Within PBEsol on HSE06 geometries, an interstitial Ir atom (Ir_i) in hexagonal gallium nitride (charge 0, spin 1/2, about Cs symmetry, nucleus: Ga with 4 N at 1.91 to 1.96 Å, 4.28 Å from the atom with the most spin) (remark: the isotropic part lacks core polarization) is found to have an isotropic hyperfine parameter a(⁶⁹Ga) of -8.33 MHz and a Ga-69 dipolar hyperfine constant A_dip (A∥ = A_iso + 2A_dip) of -0.45 MHz.